{"compound": "H-terminated Ge(111) (one H per surface Ge atom)", "system": "etch step (*Ge)SiH2(OH) + HF(g) → *GeH + SiH2F(OH)(g) (HF breaking the last Si-Ge back bond), 1.25 nm² slab model", "method": "transition-state theory on HSE06-D3(BJ)//r2SCAN+rVV10 with a ωB97M-V cluster correction", "remark": "r2SCAN+rVV10 missed its lab check on barriers", "log10 of the forward rate per vacant site (s⁻¹) from the gas at a reactant partial pressure of 1 Torr and 25 °C": -18.5, "log10 of the forward rate per vacant site (s⁻¹) from the gas at a reactant partial pressure of 1 Torr and 250 °C": -9.5, "log10 of the forward rate per vacant site (s⁻¹) from the gas at a reactant partial pressure of 1 Torr and 600 °C": -4.6, "base-10 logarithm of the first-order rate constant in s⁻¹ for reaction of the adsorbed reactant at 25 °C": -14.5, "base-10 logarithm of the first-order rate constant in s⁻¹ for reaction of the adsorbed reactant at 250 °C": -3.2, "base-10 logarithm of the first-order rate constant in s⁻¹ for reaction of the adsorbed reactant at 600 °C": 2.9}
{"compound": "loss of H⁺ and H₂O from the neutral complex [Mn(C₆H₄O₂)(H₂O)₄] to form [Mn(C₆H₄O₂)(OH)(H₂O)₂]⁻ in water", "system": "ligand, in any protonation state: catecholate", "method": "r2SCAN-D4/SMD//B3LYP-D4 with no outer waters and a literature proton hydration energy", "remark": "the same calculation in ωB97M-V/SMD missed its lab check; the method's mean absolute error on like measurements is 4.0 log units", "acid dissociation constant (pKa) at 25 °C": 12.6}
{"compound": "amorphous indium gallium zinc oxide with an atomic ratio of In:Ga:Zn = 4:1:1", "system": "Zn atom (neighbours O at 1.94, 1.96 and 2.22 Å; H at 1.60 Å; nearest metal In at 2.79 Å; 1.6 Å from the defect) at an O vacancy with one H 2.9 Å away (charge -1; as H on metal; the missing O was bonded to 3 In and 1 Zn; the metals nearest to the vacant site are In at 1.9 Å, In at 2.1 Å, Zn at 2.2 Å, In at 2.2 Å and In at 3.6 Å)", "method": "LAK ΔSCF on r2SCAN geometries", "remark": "not checked against measurements; a learned potential made the glass; it may ionize in a larger cell; metals trap two of the electrons, and in HSE06 such forms are almost never as stable as charge +1; without the cell's charged background, about 0.2 eV higher per unit of positive charge", "zinc 2p core-level binding energy minus its mean value in the film without defects [eV]": -0.03}
{"compound": "W2N", "space_group": "I41/amd", "system": "Cr on W's site", "method": "DFT-r2SCAN", "remark": "not checked against measurements; the host's order may not be its lowest; the ideal crystal is unstable in this method", "solution energy of Cr relative to bulk Cr and bulk W [eV]": -0.56}
{"compound": "P42/nmc tetragonal ZrO₂:(Al,Cl), Al on 6.25% of cation sites, Cl on 3.12% of anion sites", "system": "no applied stress, one SQS realization with cell contents Zr₃₀Al₂O₆₂Cl₂", "method": "r2SCAN+rVV10", "average effective coordination number of Al": 4.0, "average bond distance of Al to its bonded neighbors [Å]": 1.809, "average effective coordination number of Zr": 6.3, "average bond distance of Zr to its bonded neighbors [Å]": 2.144, "average effective coordination number of O": 3.0, "average bond distance of O to its bonded neighbors [Å]": 2.111}
{"compound": "the reaction Ru(acac)2(CO)2(g) + 2 SiH4(g) → Ru(s) + 2 SiH3OC(CH3)(CHC(CH3)(O))(g) + CHCOH(g) + 1/2 O2(g)", "system": "acac: acetylacetonate", "method": "RPBE//rev-vdW-DF2", "remark": "this method missed its lab check, putting depositions too far uphill", "ΔE_elec of reaction [eV]": 3.95, "free energy of reaction, ΔG_r, at 200 °C and a partial pressure of 1 bar for each gas [eV]": 3.42, "free energy of reaction, ΔG_r, at 300 °C and a partial pressure of 1 bar for each gas [eV]": 3.28, "free energy of reaction, ΔG_r, at 400 °C and a partial pressure of 1 bar for each gas [eV]": 3.15}
{"compound": "clean monoclinic HfO₂(001) surface", "system": "B atom (bonded to 3 F, and to O of the surface) of intact adsorbed BF3, surface coverage 0.95 nm⁻²", "method": "HSE06 ΔSCF on r2SCAN+rVV10 geometries", "remark": "its lab check passed, but had no case like this; the surface is metastable, as it has a lower form; partly dissociated, with a bond stretched by over 18%; at best metastable, as a reacted form is lower; a bond of the surface opens", "B 1s core ionization energy (relative to the vacuum level of the surface with no adsorbate, calibrated using one experimental peak) [eV]": 200.04}
{"compound": "reaction Ni(iPr-amd)2* → Ni(iPr-amd)* + iPr-amd* on Al/Ni-terminated NiAl(110) precovered with 3.0 C2H5 per nm²", "system": "1.64 nm² cell, iPr-amd: N,N'-diisopropylacetamidinate", "method": "harmonic transition-state theory on RPBE//rev-vdW-DF2", "remark": "the surface itself rearranges; DFT didn't follow the whole path; may be too fast, as any rise to the separated fragments isn't counted; the reactant is unbound in this method, so this means little", "decadic logarithm of the forward rate coefficient in s⁻¹ at 200 °C": 10.5, "decadic logarithm of the forward rate coefficient in s⁻¹ at 300 °C": 10.9, "decadic logarithm of the forward rate coefficient in s⁻¹ at 400 °C": 11.3}
{"compound": "wurtzite Al₀.₇₅Sc₀.₂₅N:Hf with 6.25% cation-site substitution and 2.08% of cation sites vacant for charge compensation", "system": "(0001) film, ε_xx = ε_yy = +2%, single SQS cell (Al₃₂Sc₁₂Hf₃N₄₈), lowest unconstrained switching pathway found, 48 f.u. switched", "method": "r2SCAN+rVV10", "remark": "not checked against measurements", "ferroelectric switching barrier [meV per formula unit]": 37.6}
{"compound": "initially bare MgO(100), with O replaced by 2 F at 11.4 per nm²", "system": "recoil ejection of MgF from the surface, 13.8 eV outward recoil normal to the surface applied to all of MgF including shared ligands, one trajectory, 4 Mg-F and 1 F-Mg bonds to the surface, Mg 0.45 Å below the highest atom, A = 1.41 nm², T = 0 K", "method": "r2SCAN molecular dynamics", "sum of the sphere-projected local magnetic moments on the MgF at 6.96 fs [μ_B]": 0.00, "sum of the sphere-projected local magnetic moments on the MgF at 14.26 fs [μ_B]": 0.00, "sum of the sphere-projected local magnetic moments on the MgF at 20.67 fs [μ_B]": 0.00, "sum of the sphere-projected local magnetic moments on the MgF at 28.68 fs [μ_B]": 0.00, "sum of the sphere-projected local magnetic moments on the MgF at 38.25 fs [μ_B]": 0.00, "sum of the sphere-projected local magnetic moments on the MgF at 49.17 fs [μ_B]": 0.00}
{"compound": "additional S atom in a-TiSi", "system": "in one cell, at the highest saddle of the easiest endless path, with nearby atoms Ti 2.16, Si 2.33, Ti 2.42, Si 2.43, Ti 2.45 Å away", "method": "DFT-r2SCAN", "remark": "a learned potential made the glass", "AIM charge of S [e]": -1.43, "est. partial vol. of S [Å3]": 12.3, "greatest distance moved by a host atom (one of the silicon atoms) [Å]": 1.03}
{"compound": "SiHCl₃* on Mo₃Si(110) (Si-terminated) with 8.9 Cl per nm² pre-adsorbed", "system": "lateral cell area: 1.35 nm²", "method": "optB88-vdW//rev-vdW-DF2", "remark": "the same calculation in rev-vdW-DF2 missed its lab check on clean surfaces", "E_ads (negative if bound) [eV]": -0.38}
{"compound": "amorphous indium gallium zinc oxide with an atomic ratio of In:Ga:Zn = 1:1:2", "system": "O atom (bonded to 1 In, 1 Ga and 1 Zn; to 1 In, 1 Ga and 2 Zn without the defect; 3.17 Å from the defect) at an O vacancy holding two H (charge +2; as one H on metal and a hydroxyl; the missing O was bonded to 2 In and 2 Zn; nearest metals Zn at 1.9 Å, In at 2.2 Å, In at 2.5 Å, Zn at 2.6 Å and Ga at 3.3 Å)", "method": "HSE06 on r2SCAN geometries", "remark": "such values missed their lab check; a learned potential made the glass", "electric quadrupole coupling constant C_Q of the O-17 nucleus [MHz]": 6.08}
{"compound": "gaseous Zr(SiMe3)(OMe)3⁻", "system": "doublet, anion of: trimethoxo(trimethylsilyl)zirconium", "method": "ωB97X-D3(BJ)", "remark": "the ion is at best metastable", "minimum Hirshfeld spin on an individual OCH₃ fragment": 0.03, "maximum Hirshfeld spin on an individual OCH₃ fragment": 0.05}
{"compound": "amorphous Ga-Zn mixed oxide with a molar Ga-to-Zn ratio of 5:1", "system": "O atom (neighbours Ga at 1.91 Å (which has 4 O), Ga at 1.93 Å (5 O), Ga at 1.99 Å (5 O)), quenched sample no. 2, free of defects, convolved with a 1 eV broadening function, energies calibrated on the observed peak of ZnO", "method": "r2SCAN with a full core hole", "remark": "such values missed their lab check; a learned potential made the glass", "rising-edge energy at 0.25 Mb in the O K-edge absorption spectrum [eV]": 532.27, "O K-edge absorption centroid position in the 528–548 eV window [eV]": 539.26, "position of the 1st of 3 absorption peaks at the O K edge [eV]": 533.9, "energy of the 2nd of 3 maxima in the oxygen K-edge X-ray absorption spectrum [eV]": 537.5, "position of the 3rd of 3 oxygen K-edge X-ray absorption peaks [eV]": 541.2}
{"compound": "cubic RuSi", "space_group": "No. 221", "system": "tungsten diffusing by the vacancy mechanism, at a Si lattice site with a paired Si vacancy, rich limits bounded by the pure elements or by spontaneously forming vacancies, no competing compounds included", "method": "PBEsol on r2SCAN geometries", "remark": "the same calculation in r2SCAN missed its lab check; may not be converged with the cell's size; an upper bound; diffusion in real samples may be far faster", "E_a for diffusion, equilibrium c_v, Ru-rich [eV]": 3.40, "E_a for diffusion, equilibrium c_v, Si-rich [eV]": 4.32}